First-principles data

PET-OMAD-S (machine-learned potential) run on rhombohedral AuInSe2 in R-3m (remark: without LO-TO splitting) finished: maximum zone-center phonon frequency (no LO-TO splitting) = 256 cm^-1